DFT results

Compound  Space group  System  Theory  Result
AuCsNpTe₃  Cmcm  Np-237 Moessbauer spectrometry  r2SCAN+rVV10  Np isomer shift relative to NpAl₂ 9 mm/s
AuCa₄InN₂  Amm2  -  r2SCAN  total DOS at the Fermi energy calculated with SOC 0.21 per eV per atom